With r2SCAN on r2SCAN+rVV10 geometries, we obtain for a surface Rh atom (bonded to H and 9 Rh, and to Si of the adsorbate; 0.1 Å above the adsorbate-free surface's top heavy atom) beside reacted SiHCl3 (split into Cl2Si (on Rh), H (on Rh) and Cl (on Rh)) on clean Rh(111) surface (coverage = 1.01/nm2) (remark: other products may be lower) a Bader charge on Rh in the ground state of -0.36 e and an atoms-in-molecules (AIM) charge on Rh with the core vacancy present and its charge counted of -0.40 e.
With DFT-PBEsol, we obtain for the polar Pca2₁ phase of HfO2 with 6.25 cat.% Mg and compensating vacancies on 3.12% of O sites ((111) thin film, in-plane biaxial strain -2%, one Hf30Mg2O62 quasirandom supercell, homogeneous ferroelectric switching along the polar/spacer layer-exchange path) (remark: the same calculation in r2SCAN+rVV10 missed its lab check; real films switch at far lower fields) an intrinsic coercive field for forward switching, from the steepest slope of the energy path of 10.0 MV/cm and an intrinsic switching field from the maximum slope of the energy path, backward of 3.2 MV/cm.
With DFT (r2SCAN), we obtain for sphalerite-structure BeO:Zn (16.7 at.% of cations) (fully relaxed Be40Zn8O48 supercell, one special quasi-random structure) (remark: not checked against measurements) an E − Ewz of 8.6 meV per formula unit.
Calculations on Cu on the Ti site in rutile titania (spin-polarized, total moment 4 μB at charge state +1 and 3 μB at charge state 0) with hybrid DFT (HSE06) (remark: the same atoms are lower as another defect; depends on the cell's size; from an extrapolated curve; such barriers missed their lab check, and real ones can be far lower) yield a ΔEb for electron capture, q = +1 (classical, from potential energy curves along the configuration coordinate) of 1.06 eV and a nonradiative electron capture barrier in the Marcus approximation, charge state +1 before capture of 0.74 eV.
With r2SCAN+rVV10, we obtain for an O atom (in C2H8NOSn; bonded to H and Sn) of the adsorbed product of the step (O)2Sn(NMe2)2* + H2O → (O)2Sn(NMe2)(OH)* + HNMe2 (earlier: Sn(NMe2)4 binds at O-H and loses NMe2 as HNMe2, then the grafted group loses NMe2 as HNMe2 to another O-H) on hydroxylated rutile SnO2(110) slab, 4.7 terminal OH and 4.7 μ-OH per nm² (coverage = 0.78/nm2) (remark: one NMe2 had taken a further hydrogen beforehand, which the equation doesn't show; the product may have lower forms) a bond length d(O-H) of 0.96 angstrom, a bond length d(O-Sn) of 1.97 angstrom and a height above the topmost non-hydrogen atom of the adsorbate-free surface of 2.5 angstrom.
With r2SCAN+rVV10, we obtain for the band of the umbrella of CH3 bonded to Si (3 modes per cell) at the reacting site after the step O-H* + SiMe3(NMe2) → O-SiMe3* + HNMe2 on O-capped TiN(111), 1 ML O at next-layer N sites, H on one O in three (computational cell 0.9 nm² in area) (remark: such values missed their lab check in r2SCAN+rVV10; an idealized termination; the product may have lower forms) a lowest harmonic frequency in the band of 1256 cm⁻¹ and a harmonic frequency ω of the band's highest-frequency mode of 1266 cm⁻¹.
Calculations on Ti-site Mg in amorphous Ti38B25N37 (averaged over sites) with RPBE on r2SCAN geometries (remark: not checked against measurements; a learned potential made the glass; some hops don't start from their lowest state; sites were chosen for an easy hop of the host's atom) yield a binding energy to a neighboring Ti vacancy (positive = attractive) of 0.21 eV, a jump barrier into an adjacent titanium vacancy of 0.28 eV and a relative activation energy for vacancy hopping vs Ti (barrier difference less binding) of -1.28 eV.
With HSE06 on r2SCAN geometries, we obtain for heavily doped AlSb (F-43m) with 3.12% substitution of Al by Zn ([Zn] = 5.4×10²⁰ cm⁻³) (neutral dopants in a periodic supercell, lattice constants fixed at the undoped r2SCAN+rVV10 values, without SOC) (remark: not checked against measurements) an energy difference between the valence band edge and the Fermi level (Ev − EF) of 0.173 eV and an energy difference between the conduction band edge and the Fermi level (Ec − EF) of 1.861 eV.
With hybrid DFT (HSE06), we obtain for the complex formed by Ga on the Zr site and La on the Zr site in monoclinic zirconium oxide (space group P21/c, No. 14) (charge -1, spin 1/2, about C1 symmetry, nucleus: Zr with 7 O at 2.02 to 2.34 Å, 2.14 Å from the atom with the most spin) (remark: this charge is never the stable one; the isotropic part is numerically unsure by about 3 MHz; the isotropic part lacks core polarization) a ⁹¹Zr principal hyperfine coupling constant of smallest magnitude of 1.12 MHz, an intermediate-magnitude principal value of the ⁹¹Zr hyperfine tensor of 4.26 MHz and a largest-magnitude principal value of the ⁹¹Zr hyperfine tensor of 4.73 MHz.
Calculations on LiF (space group Fm-3m) (in tension along [111], other stresses relaxed) with RPBE (remark: not checked against measurements; in r2SCAN an instability sets in before the peak) yield an engineering strain corresponding to the ideal tensile strength of 45 %.
Calculations on the reaction O-Cu(hfac)* + N2H4 → O-Cu(NHNH2)* + Hhfac (co-reactant's ligand exchange; following O-H* + Cu(hfac)2 → O-Cu(hfac)* + Hhfac; the grafted Cu is bonded to one O of the surface) on α-cristobalite SiO2(101) with 4.9 single silanols per nm² (1.63 nm² cell) with r2SCAN+rVV10 yield a Bader charge of the reacting Cu atom at the transition state of 0.99 e and a Bader charge of the reacting N atom at the transition state of -0.69 e.
With HSE06-D3(BJ)//r2SCAN+rVV10 with a CCSD(T) cluster correction, we obtain for the etch step (*N)2SiCl2 + HF(g) → (*N)SiCl2F + *NH (HF breaking the Si-N back bond; once the site has reacted with 1 HCl; the site also has a dative bond to *NH2) on (0001)-oriented β-Si3N4 capped with Cl and NH at respective areal densities of 6.0 and 6.0 per nm² (simulation box with 1.50 nm² in-plane area) (remark: not checked against measurements; includes the relief of any strain from the step before; other bonds change too) a ΔE_rxn from isolated reactants to product of -1.81 eV.
Calculations on an interstitial Pt atom in AlTi2C (space group P63/mmc, No. 194) with optB86b-vdW on r2SCAN geometries (remark: not checked against measurements) yield an E_sol(Pt) vs. bulk Pt of -0.72 eV.
With DFT (r2SCAN), we obtain for the recoil ejection of InF from the surface of fluorinated bixbyite-type In2O3(111) with a bridging F density of 3.4 nm⁻² (InF (bridging ligands included) kicked normal to and out of the surface, 3 In-O, 2 In-F and 2 F-In bonds to the surface, In lying 1.50 Å below the top atom, 1.78 nm² lateral cell, 0 K) a mean In–O anchoring bond length, pre-kick of 2.11 angstrom, a mean In–F anchoring bond length, pre-kick of 2.22 angstrom, a mean F–In anchoring bond length, pre-kick of 2.38 angstrom, a length of the group's internal In-F bond before the kick of 2.22 angstrom, an initial net Bader charge of the group of 1.22 e and an initial Bader charge of the In recoil atom of 2.00 e.
With ωB97M-V/C-PCM//B3LYP-D4, we obtain for the wet-etch step in which HF in water breaks the Si–Si bond of the SiH3-SiH3 model of silicon (associative pathway, 4 additional explicit waters, etchant concentration 1 mol/L) (remark: this method missed its lab check; the change with temperature is unreliable; a structure keeps a stray imaginary mode) a base-10 logarithm of the per-bond Eyring rate in s⁻¹ at 80 °C and an etchant concentration of 1 mol L⁻¹ of -4.0.
With r2SCAN on HSE06 geometries, we obtain for Y on Zr's site in HfZrO4 (space group Pc) (polar orthorhombic phase, Hf and Zr in alternate (001) planes, charge 0, spin 1/2, about C1 symmetry, nucleus: Hf with 7 O at 2.03 to 2.28 Å, 4.53 Å from the atom with the most spin) (remark: a lower, rearranged state exists) a Voronoi spin population of the atom of 0.000 electrons.